{"formula": "ferroelectric lithium metaniobate", "case": "substitutional Na on the Nb site (NaNb)", "xc": "G0W0@r2SCAN + r2SCAN relaxation energies", "remark": "the host's gap is unsure; the carriers probably lie mostly on the host's atoms; not converged with the cell's size; not checked against measurements", "(0/+1) level relative to the valence band maximum [eV]": 1.51}
{"formula": "pyridine adsorbed on TiN(111), with a full layer of NH in the places of the next N", "case": "coverage 1.08 per nm², intact", "xc": "rev-vdW-DF2", "remark": "not checked against measurements; an idealized termination", "E_ads (negative for stable adsorption) [eV]": -0.41}
{"formula": "first intermediate in the aqueous cleavage of the B-N bond of B(NH2)(OH)-NHB(NH2)2 (a cluster model of boron nitride) by HF2⁻", "case": "3 further explicit waters, etchant at 1 mol/L, associative path; at this point: adduct", "xc": "ωB97M-V/SMD//B3LYP-D4", "B-N Wiberg bond order (bond to the leaving group)": 0.85, "intrinsic atomic orbital (IAO) charge on the B center [e]": 0.89, "leaving-nitrogen IAO charge [e]": -0.87, "Wiberg bond order (WBO) of the new boron–fluorine bond": 0.69}
{"formula": "AlN(10-10), with one NH2 on each top Al and one H on each top N", "case": "reaction N-AlMe(OiPr)* + H → N-AlMe* + iPrOH (ligand's removal by a hydrogen atom; following N-H* + AlMe2(OiPr) → N-AlMe(OiPr)* + CH4; the grafted Al is bonded to one N and one NH2 of the surface), 0.93 nm² cell", "xc": "rev-vdW-DF2//r2SCAN+rVV10", "remark": "not checked against measurements", "adsorption energy before reaction, E(adsorbed) − E(separated) [eV]": -0.34, "energy of reaction between isolated reactants and isolated products [eV]": 0.43, "reaction energy to the adsorbed product state, referenced to the separated reactants, before desorption [eV]": 0.07, "desorption energy of the gas-phase product [eV]": 0.36}
{"formula": "a free-standing (010) film of 6 cation layers cut from polar orthorhombic (Pca21) ZrO2", "case": "polar axis c, in-plane lattice relaxed, with areas as cut, bare", "xc": "r2SCAN+rVV10", "remark": "not checked against measurements", "polar displacement at the film center normalized to the bulk value (along the bulk polar direction) [%]": 109, "size of the in-plane polar shift between the cation and anion sublattices in the middle of the film [Å]": 0.314, "absolute out-of-plane polar displacement of the cations with respect to the anions at mid-film [Å]": 0.000}
{"formula": "α-trisilicon tetranitride", "sg": "#159", "case": "interstitial As (As_i)", "xc": "DD-RSH-CAM", "remark": "a lower state may be missing; a charge may not be stable; this method missed its lab check", "(-2/-1) level relative to the valence band maximum [eV]": 5.68, "(-2/-1) level's depth below the conduction band minimum [eV]": 1.57, "(-3/-2) level relative to the valence band maximum [eV]": 5.80, "(-3/-2) level's depth below the conduction band minimum [eV]": 1.45}
{"formula": "gaseous RuH3", "case": "name: ruthenium trihydride", "xc": "ωB97M-V//ωB97X-D3(BJ)", "remark": "a ground state's spin is unsure", "Ru 4d character of the excess-electron orbital in the relaxed anion [%]": 90, "Ru 5s character of the excess-electron orbital in the relaxed anion [%]": 9, "r.m.s. radius of the attached electron's orbital in the geometry-optimised anion [Å]": 1.3}
{"formula": "dissociative electron ionisation of an isolated IrCl molecule into Ir⁺, neutral Cl and 2 outgoing electrons", "xc": "CCSD(T)//ωB97X-D3(BJ)", "remark": "not checked against measurements; a ground state's spin is unsure", "thermodynamic threshold (T = 0 K) [eV]": 12.12}
{"formula": "AuNi3Si6", "sg": "#166", "case": "r2SCAN structure", "xc": "r2SCAN + Boltzmann transport with a constant mean free path", "remark": "this method missed its lab check; so anisotropic that a polycrystal's value can lie far from the mean", "initial slope dρ_H/dB of the ordinary Hall resistivity for B ∥ a at 295 K (negative if electron-like) [×10⁻¹⁰ m³/C]": 2.24, "ordinary Hall resistivity per unit field ρH/B at 295 K for weak B along c (negative for electron-like conduction) [×10⁻¹⁰ m³/C]": 2.27, "ordinary Hall effect (OHE) coefficient averaged over orientations at 295 K (weak field, negative for electrons) [×10⁻¹⁰ m³/C]": 2.25}
{"formula": "interstitial N2 molecule in a-InGaO with In:Ga = 1:1", "case": "at a site beside a void where it rests at charge 0 as an N2 molecule, with N bonded to no metal, and N bonded to no metal, Fermi level at the conduction band minimum, against N2 gas", "xc": "HSE06", "remark": "a learned potential made the glass; not checked against measurements; without dispersion; one site in one model", "charged-state formation energy (q = 0) [eV]": 1.19}
{"formula": "the gas-phase dissociative electron attachment e⁻ + PHMe2 → PMe2⁻ + H", "xc": "CCSD(T)//ωB97X-D3(BJ)", "remark": "not checked against measurements", "thermodynamic threshold (T = 0 K) [eV]": 2.75}
{"formula": "a-InGaZnO (In:Ga:Zn = 10:1:1)", "case": "O atom (bonded to 4 In; 3.11 Å from the defect) at an O vacancy (charge 0; the missing O was bonded to 4 In; nearest metals In at 1.7 Å, In at 2.3 Å, In at 2.6 Å, In at 2.7 Å and Ga at 3.4 Å)", "xc": "LAK on r2SCAN geometries", "remark": "such values missed their lab check; a learned potential made the glass; it may ionize in a larger cell", "¹⁷O quadrupolar coupling constant C_Q [MHz]": 3.14}
{"formula": "carbon diffusion along the Σ5 (210)[001] symmetric tilt grain boundary in fcc rhodium", "xc": "r2SCAN", "remark": "this method missed its lab check", "solute segregation energy from the preferred site in bulk rhodium (negative for binding) [eV]": -1.04}
{"formula": "Zn2SnO4", "sg": "P4122", "case": "Au on Zn's site, on the 4c site with 4 O neighbours at a mean 1.99 Å", "xc": "HSE06", "remark": "spin-orbit coupling matters here, and is left out; less sure for a partly filled d or f shell; the carriers may be the host's own; a charge may not be stable; the host's gap may be too narrow", "(+1/+3) level relative to the valence band maximum [eV]": 0.62, "(+1/+3) level's depth below the conduction band minimum [eV]": 2.71}
{"formula": "dissociative electron ionisation of isolated As(SH)3 (products: As(SH)2, SH⁺, 2 e⁻)", "xc": "ωB97M-V//ωB97X-D3(BJ)", "remark": "not checked against measurements", "thermodynamic threshold (T = 0 K) [eV]": 12.82}
{"formula": "P42/nmc ZrO2 containing 6.25 cation% Al, compensating O vacancies on 1.56% and further uncompensated O vacancies on 1.56% of the O sites", "case": "stress-free, one quasi-random Zr30Al2O62 cell", "xc": "r2SCAN", "remark": "the same calculation in r2SCAN+rVV10 missed its lab check", "total energy relative to the ferroelectric orthorhombic phase (Pca21) [meV per formula unit]": 11.7}